Computed values

At the r²SCAN level, a zinc dopant on a silicon site (Zn_Si) in RuPdGeSi in No. 31 (1 of 8 replaced) shows a calculated gap between filled and empty levels of 0.000 eV.
At the GGA-PBEsol level, Se substituting for N (next to 1 In and 5 Sc) in Sc2InN3 in P4/mmm (1 in 24) shows a calculated gap between filled and empty levels of 0.000 eV.
According to LDA, a neutral cadmium self-interstitial (Cd_i) in CdIn2GeN4 in No. 121 (32-atom supercell) has a calculated gap between filled and empty levels of 0.000 eV.
According to GGA-PBEsol, neutral arsenic on the indium site (As_In) (site 2 of 4) in In7AsSb6 in No. 119 (28-atom supercell) has a calculated gap between filled and empty levels of 0.000 eV.
At the LDA level, Ga12Al4P4SiSb11 in No. 44 shows a calculated gap between filled and empty levels of 0.000 eV.
According to HSE, a neutral Ga-on-S antisite in In3GaTe3S in Cm (32-atom cell) has a calculated gap between filled and empty levels of 0.000 eV.
At the r2SCAN+D3(BJ)-ATM level, a sulfur dopant on an arsenic site (S_As) (site 2 of 3) in In8As3Sb5 in No. 8 (1 of 9 replaced) shows a calculated gap between filled and empty levels of 0.000 eV.
According to GGA-PBEsol, a zinc dopant on a gallium site (Zn_Ga) (site 2 of 2) in In3Ga2As4Sb in No. 160 (1 of 8 replaced) (remark: doubtful: the moment doesn't fit the electron count, so bands are partly filled on this k-mesh) has a calculated gap between filled and empty levels of 0.000 eV.
According to GGA-PBEsol, a neutral Cs interstitial in CsLaIn2Br6 in R3 (30-atom cell) has a calculated gap between filled and empty levels of 0.077 eV.
At the SCAN level, NaMg7C12 in No. 2 (two widely spaced dopants) shows a calculated gap between filled and empty levels of 0.000 eV.
At the LDA level, Te substituting for Sb (site 3 of 3) in Ga6AlAsSb6 in Imm2 (1 in 12) shows a calculated gap between filled and empty levels of 0.000 eV.
At the vdW-DF2 level, Co substituting for Fe in FePO4 in C2221 (1 in 4) (remark: not the ground state) shows a calculated gap between filled and empty levels of 0.329 eV.